DFT results

formula	system	functional	remark	result
a free-standing (001) film of 6 cation layers cut from monoclinic (P21/c) Hf0.5Zr0.5O2	Hf and Zr in alternate planes, 2×1 cell, bare, doped with 1 Mg for Hf and 1 O vacancy per 53 Å² cell, dopants in the middle layers	LDA on r2SCAN+rVV10 geometries	not checked against measurements; its sign can depend on which middle layer the dopants took	change in vacuum level difference upon doping (initially higher-E_vac face minus initially lower-E_vac face) 0.27 eV
substrate-free HfO2 film with a thickness of 6 cation layers, cut parallel to the (111) plane of the polar Pca21 crystal	polar axis c, with 1 × (OH⁻ added on the positive face and H⁺ added on the negative face), doped with 2 N for O and 1 O vacancy per 45 Å² cell, dopants in the outermost cation layer at the polarization's positive face	PBEsol on r2SCAN+rVV10 geometries	not checked against measurements; includes a lasting rearrangement of the host; sensitive to the arrangement of H	dopant-induced shift in the vacuum-level step ΔE_vac (P+ surface minus P− surface) 0.01 eV
freestanding (-111)-oriented monoclinic Hf0.5Zr0.5O2 (P21/c) thin film with a thickness of 6 cation layers	Hf and Zr in alternate planes, with 2 H2O taken up on each face, doped with 2 La for Hf and 1 O vacancy per 44 Å² cell, dopants in the outermost cation layer at the face with the higher vacuum level before doping	PBEsol on r2SCAN+rVV10 geometries	not checked against measurements; includes a lasting rearrangement of the host; sensitive to the arrangement of H	change in vacuum level difference upon doping (initially higher-E_vac face minus initially lower-E_vac face) -0.34 eV
substrate-free HfO2 film with a thickness of 6 cation layers, cut parallel to the (111) plane of the polar Pca21 crystal	polar c axis, 1 OH⁻ and 1 H⁺ on the positive and negative faces respectively, doping 2 Al_Hf and 1 O vacancy per 45 Å², dopants at the negative-face surface cation layer	r2SCAN+rVV10	not checked against measurements; includes a lasting rearrangement of the host; sensitive to the arrangement of H	dopant-induced shift in the vacuum-level step ΔE_vac (P+ surface minus P− surface) -0.94 eV
substrate-free ZrO2 film with a thickness of 6 cation layers, cut parallel to the (001) plane of the polar Pca21 crystal	polar axis along c, 1×2 cell of 53 Å² with 2 Ga on Zr sites in the middle layers, 1 O vacancy, and 2 each of OH⁻ added on the positive face and H⁺ on the negative face	PBEsol on r2SCAN+rVV10 geometries	not checked against measurements; the doped film is only metastable; includes a rearrangement of a face; sensitive to the arrangement of H; its sign can depend on which middle layer the dopants took	dopant-induced shift in the vacuum-level step ΔE_vac (P+ surface minus P− surface) -0.78 eV
substrate-free Hf0.5Zr0.5O2 film with a thickness of 6 cation layers, cut parallel to the (001) plane of the polar Pca21 crystal	P along c, Hf and Zr in alternate planes, 1×2 periodicity, 2 OH⁻ on the positive polar surface and 2 H⁺ on the negative polar surface, doping 2 Sc_Hf and 1 V_O per 53 Å², dopant sites in the top cation layer of the positive polar surface	r2SCAN on r2SCAN+rVV10 geometries	not checked against measurements; includes a lasting rearrangement of the host; sensitive to the arrangement of H	dopant-induced shift in the vacuum-level step ΔE_vac (P+ surface minus P− surface) 0.34 eV
t-Hf0.5Zr0.5O2 (101) slab in vacuum (P42/nmc, 6 cation layers)	indexed on a 3.6 × 3.6 × 5.2 Å cell, Hf and Zr in alternate planes, with 2 H2O taken up on each face, doped with 1 Sr for Hf and 1 O vacancy per 45 Å² cell, dopants in the outermost cation layer at the face with the higher vacuum level before doping	r2SCAN+rVV10	not checked against measurements; sensitive to the arrangement of H	change in vacuum level difference upon doping (initially higher-E_vac face minus initially lower-E_vac face) -1.69 eV
freestanding (-111)-oriented monoclinic ZrO2 (P21/c) thin film with a thickness of 6 cation layers	with 2 H2O taken up on each face, doped with 1 Al for Zr and 1 interstitial H per 44 Å² cell, dopants in the second cation layer	PBEsol on r2SCAN+rVV10 geometries	not checked against measurements; sensitive to the arrangement of H	vacuum-level step change ΔΔE_vac (doped minus undoped, dopant side minus opposite side) -0.11 eV
t-ZrO2 (101) slab in vacuum (P42/nmc, 6 cation layers)	indexed on a 3.6 × 3.6 × 5.2 Å cell, with 2 H2O taken up on each face, doped with 1 Ti for Zr per 45 Å² cell, dopants in the outermost cation layer	r2SCAN on r2SCAN+rVV10 geometries	not checked against measurements; sensitive to the arrangement of H	vacuum-level step change ΔΔE_vac (doped minus undoped, dopant side minus opposite side) 0.24 eV
substrate-free Hf0.5Zr0.5O2 film with a thickness of 6 cation layers, cut parallel to the (111) plane of the polar Pca21 crystal	polar axis c, Hf and Zr in alternate planes, with 1 × (OH⁻ added on the positive face and H⁺ added on the negative face), doped with 2 Y for Hf and 1 O vacancy per 45 Å² cell, dopants in the outermost cation layer at the polarization's positive face	r2SCAN on r2SCAN+rVV10 geometries	not checked against measurements; includes a lasting rearrangement of the host; sensitive to the arrangement of H	dopant-induced shift in the vacuum-level step ΔE_vac (P+ surface minus P− surface) -0.91 eV